Simulation summary

C49 zirconium disilicide, Vac$_{Zr}^{×}$ defect, silicon-rich, 30 atoms/cell by PBEsol => defect formation enthalpy ΔH$_f$ 1.59 eV
TaNbC$_2$ in P4/mmm, No. 123 by LDA => average volume per atom 10.7 Å³/atom
Nb$_2$S$_3$Te in Pmn2$_1$, No. 31, isolated sheet, 3-layer-thick film by PBE+D3(BJ) => cleaving energy 0.58 J/m^2
W$_6$PS$_5$Se$_6$, isolated sheet, middle one of the dopant pairs by HSE06 (remark: doubtful: a missing or small moment may come from starting with too little spin, or none) => ionization energy 5.47 eV
zinc sulfide in Cm, No. 8, Vac$_{Zn}^{×}$ defect (site 1 of 5), supercell size: 30 atoms by LDA => net spin magnetisation per cell 0.078 μB, max. atomic spin moment m$_s$ 0.013 μB
Cd3SSeTe in P3m1, neutral point defect V_Cd (next to 3 S and 1 Te), vs. pure elements, 36 atoms/cell by r2SCAN => defect formation enthalpy ΔH$_f$ 3.49 eV
(001) Ta$_2$TiC$_3$ surface in Immm, No. 71, d$_{slab}$ = 4.7 Å by PBE => D(E) averaged from about 0.2 eV below to about 0.2 eV above E$_F$ 0.698 states/eV per atom
K$_3$Au$_3$Sb$_2$ in R$\bar{3}$m, No. 166 by r2SCAN+D3(BJ) => calculated band-gap energy 1.17 eV